First-principles data

LAK on r2SCAN geometries predicts that an O atom (bonded to 1 Ga and 3 Zn; 3.14 Å from the defect) at an O vacancy holding one H (charge +1; as H on metal; the missing O was bonded to 1 In, 1 Ga and 1 Zn; nearest metals Zn at 1.9 Å, In at 2.1 Å, Ga at 2.7 Å, Zn at 3.4 Å and Zn at 3.4 Å) in InGaZnO₄ (amorphous, low density, 5.53 g/cm³) (remark: such values missed their lab check; a learned potential made the glass; includes a lasting rearrangement of the glass) has a ¹⁷O quadrupolar coupling constant C_Q of -2.70 MHz.